Computed values

Within r2SCAN+rVV10, monoclinic La$_2$AtBr$_5$ [Pm] is found to have a mean Bader basin volume (La) of 21.2 Å³, a mean Bader basin volume (At) of 45.8 Å³ and a mean Bader basin volume (Br) of 33.4 Å³.